Calculated properties

## α-cristobalite SiO₂(101) with a single-silanol surface concentration of 4.9 × 10¹⁴ cm⁻², reaction Ge-O-H* + GaMe3 → Ge-O-GaMe2* + CH4 (next cycle's ligand exchange; following O-H* + GeCl4 → O-GeCl3* + HCl and then O-GeCl3* + H2O → O-GeCl2(OH)* + HCl and then O-GeCl2(OH)* + H2O → O-GeCl(OH)2* + HCl and then O-GeCl(OH)2* + H2O → O-Ge(OH)3* + HCl; the grafted Ge is bonded to one O of the surface), periodic cell with a 1.63 nm² cross section
RPBE//r2SCAN+rVV10 results
remark: r2SCAN+rVV10 missed its lab check on barriers
ΔE‡ relative to the adsorbed reactants: 0.64 eV
energy of the activated complex with the isolated reactants taken as zero: 0.84 eV
reverse barrier from the adsorbed products: 1.48 eV
overall Ea (max. rise from any state to a later state, incl. desorption): 0.84 eV

## H-terminated Si(001)-(2×1), reaction Si(SiH3)4(g) + H* → Si(SiH3)3* + SiH4(g) (exchange with a surface group; the two bonds swap partners) at a surface Si atom, periodic cell with a 2.36 nm² cross section
HSE06-D3(BJ)//r2SCAN+rVV10 with a CCSD(T) cluster correction results
remark: not checked against measurements
ΔE‡ relative to the adsorbed reactants: 2.90 eV
energy of the activated complex with the isolated reactants taken as zero: 2.19 eV
reverse barrier from the adsorbed products: 3.03 eV
overall Ea (max. rise from any state to a later state, incl. desorption): 2.90 eV